amorphous SiO2 slab bearing 4.1 OH per square nanometer of surface, band of the Si-C stretch of CH2 bonded to C and Si (mixed with the skeletal bend at Si bonded to C, two Cl and O; one mode per cell) at the reacting site before the step O-H* + O-Si(nPr)Cl2* → (O)2Si(nPr)Cl* + HCl (earlier: Si(nPr)Cl3 binds at O-H and loses Cl as HCl), computational cell 1.5 nm² in area by DFT (PBEsol) (remark: such values missed their lab check in r2SCAN+rVV10; one small patch, and a learned potential made the glass) -> harm. freq. 757 cm⁻¹